Simulation summary

With TM, we obtain for neutral V(N) (next to 3 Nb and 3 Zr) in ZrTiNb2N4 [#156] (simulation box of 32 atoms) a DOS within ~0.4 eV of EF of 0.368 states/eV per atom.
With DFT-PBEsol, we obtain for Ru6Pt [#166] a formation energy per atom of 0.1 eV/atom.